Calculated properties

At the r2SCAN+rVV10 level, recoil-free γ-ray resonance absorption by antimony-121 in Sr3Pt2Sb3 (Cmcm) shows an average Mössbauer isomer shift (IS) referenced to InSb of 0.77 mm/s. At the r2SCAN+rVV10 level, the 121Sb Mössbauer spectrum of RuCuSb6 (C2/m) shows an average Mössbauer isomer shift (IS) referenced to InSb of -1.05 mm/s.